Crystal  System  Method  Remark  Result
clean iridium (111) surface  reaction NMe2* → MeN=CH2* + H* (ligand's decomposition on a metal; following HNMe2 → NMe2* + H), 1.02 nm² cell  r2SCAN+rVV10  -  R(C-H) in the transition-state geometry, bond broken 1.39 Å; lower bound on the TS imaginary frequency 643 1/cm
baddeleyite-type (P21/c) Hf0.5Zr0.5O2 with 12.5% Mo substitution and 6.25% charge-compensating vacancies, both as a share of cation sites  stress-free, one quasi-random Zr14Hf12Mo4O64 cell  DFT (r2SCAN)  not checked against measurements  ΔE vs. Pca2_1 -74.0 meV per formula unit
gas-phase reaction Ti(NHMe)4 → TiH(NHMe)3 + HN=CH2  -  transition-state theory on PBE0-D3(BJ)//ωB97M-V  not checked against measurements; the saddle lies below the separated products  log10(k∞/s⁻¹) at 200 °C -9.1; log10(k∞/s⁻¹) at 300 °C -5.3; log10(k∞/s⁻¹) at 400 °C -2.7
Al(CH3)3 surface species on the mixed Al–Ni termination of NiAl(110) with cyclopentadienyl (Cp) preadsorbed at an areal density of 3.7 nm⁻²  1.64 nm² cell  rev-vdW-DF2  this method missed its lab check on clean surfaces; it may split as it lands; the clean surface's cell may differ in width; it binds differently on the clean surface  change in E_ads with respect to the pristine surface (positive = less strongly bound) 0.22 eV